compound; case; method; remark; result
bare Rh(111); "F atom (bonded to C; one of 3 alike) of intact adsorbed CF3, coverage 1.01 per nm²"; RPBE ΔSCF on r2SCAN+rVV10 geometries; its lab check passed, but had no case like this; binding energy Eb of the fluorine 1s level with respect to the Fermi energy after calibration to one experimental line 685.70 eV
reaction Al(N(CH3)2)2Cl* → Al(N(CH3)2)Cl* + N(CH3)2* on Al-terminated θ-CuAl2(001); -; rev-vdW-DF2; -; "aluminum-nitrogen distance in the activated complex (bond being broken) 3.52 Å; magnitude of the imaginary vibrational wavenumber at the saddle point, slab kept rigid 35 cm⁻¹; net Bader charge on the adsorbate in the activated complex -0.82 e; ZPE correction to the forward barrier -0.07 eV"
rutile TiO₂ codoped with 2 Y_Ti and 1 W_Ti per 8 f.u.; lowest arrangement found, stress-free, space group Imm2, the ideal rutile cell's axes a ≤ b; DFT (LDA); "the same calculation in r2SCAN+rVV10 missed its lab check; the cell is polar, so this may be a frozen ferroelectric's response; undoped rutile TiO2 comes out much too soft"; "soft TO mode frequency for E ∥ a 162 cm⁻¹; frequency of the soft mode polarized along b 162 cm⁻¹; soft-mode frequency along the c axis 51 cm⁻¹; Δε_soft/ε_ion along a 0.29; relative contribution of the soft mode to the lattice dielectric constant along b 0.29; ratio of the soft-mode dielectric strength to the ionic permittivity along c 0.42"
an isolated pair of neutral Cu and Kr atoms; lowest electronic state found, relative to the separate atoms; scalar-relativistic r2SCAN; not checked against measurements; "interaction potential at an internuclear distance of 1.2 Å 43.93 eV; interaction potential at an internuclear distance of 1.3 Å 28.18 eV; interaction potential at an internuclear distance of 1.4 Å 18.01 eV; interaction potential at an internuclear distance of 1.5 Å 11.42 eV; interaction potential at an internuclear distance of 1.6 Å 7.175 eV; interaction potential at an internuclear distance of 1.8 Å 2.745 eV"